First-principles data

Q: What does PBEsol ΔSCF on r2SCAN+rVV10 geometries give for an N atom (in C6H16HfN2; bonded to 2 C and Hf) of the adsorbed product of the step O-H* + O-Hf(NEtMe)3* → (O)2Hf(NEtMe)2* + HNEtMe (earlier: Hf(NEtMe)4 binds at O-H and loses NEtMe as HNEtMe) on amorphous InGaZnO4 with 6.9 OH per nm² (coverage 0.86 per nm²) (remark: its lab check passed, but had no case like this; one small patch, and a learned potential made the glass; the surface is metastable, as it has a lower form; the product may have lower forms)?
A: The N 1s BE (vs. E<sub>vac</sub> of the adsorbate-free surface, one-point calibration to experiment) is 402.96 eV.

Task: estimate the RPBE ΔSCF on r2SCAN+rVV10 geometries result for a surface N atom (bonded to 4 Ta, and to Zr of the adsorbate; 0.3 Å above the adsorbate-free surface's top heavy atom) beside intact adsorbed ZrCp(NMe2)3 on bare, distorted (100) surface of cubic TaN (coverage 0.65 × 10¹⁴ cm⁻²) (remark: its lab check passed, but had no case like this; the thin slab distorts; the surface is metastable, as it has a lower form; the slab is probably too thin, so it may be 0.4 eV off).
Answer: N 1s binding energy (referenced to the Fermi level, calibrated to one measured line) 397.79 eV and N 1s core-level shift with respect to the substrate line -0.66 eV